Simulation summary

| Formula | Functional | Remark | Theoretical slab gap [eV] |
|---|---|---|---|
| amorphous SiO2/largely crystalline HfO2 with an oxide layer of 75% P and 25% La | r2SCAN with HSE06's opening | a learned potential made the glass | 4.875 |
| amorphous SiO2/largely crystalline HfO2 with an oxide layer of Y | r2SCAN with HSE06's opening | a learned potential made the glass | 5.071 |
| amorphous SiO2/largely crystalline HfO2 with an oxide layer of 50% Al and 50% In | r2SCAN with HSE06's opening | a learned potential made the glass | 4.143 |
| amorphous SiO2/largely crystalline HfO2 with an oxide layer of 75% Pr and 25% Ba | r2SCAN with HSE06's opening | a learned potential made the glass; 4f levels left out | 4.862 |
| amorphous SiO2/largely crystalline HfO2 with a mixed oxide layer of 50% In and 50% Sr | r2SCAN with HSE06's opening | a learned potential made the glass | 4.165 |